Within r2SCAN+rVV10, Bi on the Si site (site 2 of 4) in monoclinic ordered Sn0.2Si0.8 (C2/c, no. 15) (substituted fraction x = 1/24) is found to have a calculated E_LUMO − E_HOMO of 0.000 eV. Within r2SCAN+rVV10, Ni on the Mn site in orthorhombic LaMnO3 (Pnma, no. 62) (substituted fraction x = 1/8) is found to have a calculated E_LUMO − E_HOMO of 0.000 eV. tetragonal AgCuIn2Te4 (I-42m, no. 121) was studied in vdW-DF3-opt2, where its calculated E_LUMO − E_HOMO equals 0.000 eV. A neutral Se vacancy (site 3 of 4) in triclinic Pb7Se8Sn (P-1, no. 2) (32 atoms per supercell) was studied in HSE06 hybrid DFT, where its calculated E_LUMO − E_HOMO equals 0.189 eV. Within RS-DDH, Sb on the Te site (6-fold site) in rhombohedral O9Te4 (R-3, no. 148) (substituted fraction x = 1/8) is found to have a calculated E_LUMO − E_HOMO of 0.000 eV. Within HSE06 hybrid DFT, a neutral Sr interstitial in trigonal NiO6SrTe (P312, no. 149) (27 atoms per supercell) is found to have a calculated E_LUMO − E_HOMO of 1.362 eV, a total spin magnetic moment of the cell of 2 μ_B and a largest local magnetic moment (spin contribution) of 0.866 μ_B. A neutral Ga-on-P antisite (next to 2 Ga and 2 In) in In5GaP2Sb4 (Pmm2) (24-atom cell) was studied in r2SCAN+D3(BJ), where its calculated E_LUMO − E_HOMO equals 0.000 eV. A neutral Bi vacancy (site 1 of 2) in trigonal ordered Rb0.5K0.5SnBi (P3m1, no. 156) (24 atoms per supercell) was studied in r2SCAN+rVV10, where its calculated E_LUMO − E_HOMO equals 0.000 eV. Within N12, SrSi2-type BaSi2 is found to have a calculated E_LUMO − E_HOMO of 0.065 eV. A neutral As vacancy (site 5 of 5) in monoclinic Al3As5Ga3Sb (Pm, no. 6) (24 atoms per supercell) was studied in DFT-LDA, where its calculated E_LUMO − E_HOMO equals 0.000 eV. W on the Ag site (5-fold site) in tetragonal Ag6GeO8S (I41/amd, no. 141) (substituted fraction x = 1/12) was studied in AM05 (remark: doubtful: the moment doesn't fit the electron count, so bands are partly filled on this k-mesh), where its calculated E_LUMO − E_HOMO equals 0.000 eV. Cu on the Zn site (site 2 of 2) in monoclinic O8Ta2Zn3 (C2/c, no. 15) (substituted fraction x = 1/6) was studied in PBE0, where its calculated E_LUMO − E_HOMO equals 4.185 eV, its total spin magnetic moment of the cell equals 1 μ_B and its largest local magnetic moment (spin contribution) equals 0.787 μ_B. Ge substituting for In (site 1 of 2) in In3GaAl2Sb6 (P2) (1 in 6) was studied in r2SCAN meta-GGA, where its calculated E_LUMO − E_HOMO equals 0.000 eV. Within HSE06 hybrid DFT, a neutral Sb antisite on the Al site (site 2 of 2) in orthorhombic ordered Ga0.25Al0.75Sb (Pmm2, no. 25) (32 atoms per supercell) is found to have a calculated E_LUMO − E_HOMO of 0.401 eV. Within SCAN, Pd on the Ge site (4-fold site) in rhombohedral Al6Ge5 (R-3c, no. 167) (substituted fraction x = 1/20) is found to have a calculated E_LUMO − E_HOMO of 0.000 eV. A neutral O vacancy (4-fold site) in trigonal BaFeO8S2 (P-3, no. 147) (36 atoms per supercell) was studied in HISS, where its calculated E_LUMO − E_HOMO equals 5.712 eV, its total spin magnetic moment of the cell equals 12 μ_B and its largest local magnetic moment (spin contribution) equals 3.608 μ_B. A neutral Pd vacancy (next to 2 Se and 4 Te) in monoclinic ordered PdTe1.5Se0.5 (P21, no. 4) (24 atoms per supercell) was studied in vdW-DF-C09, where its calculated E_LUMO − E_HOMO equals 0.000 eV. Sb on the Mg site in rhombohedral MgMoO6Sc2 (R3, no. 146) (substituted fraction x = 1/4) was studied in HSE06 hybrid DFT, where its calculated E_LUMO − E_HOMO equals 1.439 eV, its total spin magnetic moment of the cell equals 9 μ_B and its largest local magnetic moment (spin contribution) equals 1.867 μ_B. Within SOGGA11, tetragonal AlCu2Se4Tl (I-42m, no. 121) is found to have a calculated E_LUMO − E_HOMO of 0.000 eV. A neutral F vacancy in trigonal CsF6NaPb (P312, no. 149) (27 atoms per supercell) was studied in GW (G₀W₀@r2SCAN), where its calculated E_LUMO − E_HOMO equals 3.968 eV. Within GW (G₀W₀@PBEsol), a neutral Pb interstitial in rhombohedral BrIPb (R-3m, no. 166) (24 atoms per supercell) is found to have a calculated E_LUMO − E_HOMO of 1.283 eV. Co on the Cu site in rhombohedral AtCuO2Sr2 (R-3m, no. 166) (substituted fraction x = 1/4) was studied in DFT-LDA, where its calculated E_LUMO − E_HOMO equals 0.585 eV. Bi on the Te site in hexagonal MoSTe (P-6m2, no. 187) (substituted fraction x = 1/8) was studied in optB88-vdW, where its calculated E_LUMO − E_HOMO equals 0.000 eV. I substituting for Br in Cs2GeCl5Br (I4mm) (1 in 4) was studied in r2SCAN0, where its calculated E_LUMO − E_HOMO equals 3.522 eV. Ag on the Mg site in tetragonal C2Mg (P42/mnm, no. 136) (substituted fraction x = 1/16) was studied in DD-r2SCANH, where its calculated E_LUMO − E_HOMO equals 2.627 eV, its total spin magnetic moment of the cell equals 1 μ_B and its largest local magnetic moment (spin contribution) equals 0.431 μ_B. Substitutional Li (site 2 of 2) in 4H-Ge (1.39% Li-doped) was studied in r2SCAN+D3(BJ)-ATM, where its calculated E_LUMO − E_HOMO equals 0.000 eV. A neutral As vacancy (next to 2 Ga and 2 In) in triclinic ordered In0.125Ga0.875As0.25Sb0.75 (P1, no. 1) (32 atoms per supercell) was studied in DFT-LDA, where its calculated E_LUMO − E_HOMO equals 0.000 eV. Within SG4, monoclinic AlAsIn5Sb5 (Cm, no. 8) is found to have a calculated E_LUMO − E_HOMO of 0.042 eV. Rh substituting for Si in InSiTe3 (P-31m) (1 in 6) was studied in r2SCAN+rVV10, where its calculated E_LUMO − E_HOMO equals 0.000 eV. Within rVV10, neutral O in an interstitial position in monoclinic ordered HfSe1.5Te0.5 (P2/m, no. 10) (24 atoms per supercell) is found to have a calculated E_LUMO − E_HOMO of 0.000 eV. A neutral Ga vacancy (site 3 of 4) in triclinic Al3AsGa4Sb6 (P1, no. 1) (42 atoms per supercell) was studied in HSE12s (remark: doubtful: a hybrid seldom loses a moment, so this one has probably kept a false state from its start), where its calculated E_LUMO − E_HOMO equals 0.000 eV, its total spin magnetic moment of the cell equals 0.000 μ_B and its largest local magnetic moment (spin contribution) equals 0.007 μ_B. A neutral Sb vacancy (site 3 of 6) in monoclinic ordered Ga0.5Al0.5As0.25Sb0.75 (Cm, no. 8) (48 atoms per supercell) was studied in r2SCAN meta-GGA, where its calculated E_LUMO − E_HOMO equals 0.000 eV.